a-In-W-Zn-O (In:W:Zn = 3:1:2) containing an H_i defect, independent structural model 2 with 155 atoms; HISS (remark: a learned potential made the glass; not checked against measurements); depth of the (+1/-1) level below the conduction band edge with each charge state at its most stable site and only the hydride counted at -1 0.11 eV; E_CBM − ε(+1/-1), each charge state in its own ground-state site 0.64 eV
AuAl2 (Fm-3m), S migration by the interstitial mechanism, at rest S takes a site of Au and pushes that atom out, under 1 bar of S2, as if the solution stayed dilute and no compound formed; r²SCAN+rVV10 + harmonic transition-state theory on rescaled r²SCAN geometries and vibrations (remark: not checked against measurements; the lowest interstitial has a host atom off its site, which may take a high barrier to reach; in the undisturbed crystal it would dissolve less, bind to vacancies more strongly and perhaps move faster); common logarithm of the permeability coefficient in atoms per metre per second at 100 °C -5.1; common logarithm of the permeability coefficient in atoms per metre per second at 400 °C 5.6; common logarithm of the permeability coefficient in atoms per metre per second at 800 °C 10.6